Calculated properties

crystal & case & theory & remark & net growth per cycle (GPC) of Nb at 100 °C [atoms/nm²] & net growth per cycle (GPC) of Si at 100 °C [atoms/nm²] & net growth per cycle (GPC) of Nb at 200 °C [atoms/nm²] & net growth per cycle (GPC) of Si at 200 °C [atoms/nm²] & net growth per cycle (GPC) of Nb at 300 °C [atoms/nm²] & net growth per cycle (GPC) of Si at 300 °C [atoms/nm²] \\
\hline
thermal ALD of NbSi2 on Si-terminated NbSi2(10-12) using Nb(N(CH3)2)5 followed by Si3H8 & doses: 10 Pa for 2 s then 100 Pa for 10 s, with 5 s purges & a mean-field microkinetic model on RPBE//rev-vdW-DF2 (worse than guessing on published processes) & this model missed its lab check; growth from the precursor alone may be false; the model has no sink for the precursor's carbon, so any that stays limits growth; saturation is unsure, as dense layers rebuild the surface; no growth of NbSi2; that may be false, as this functional puts deposition too far uphill & 0.00 & 0.00 & 0.00 & 0.00 & 0.00 & 0.00 \\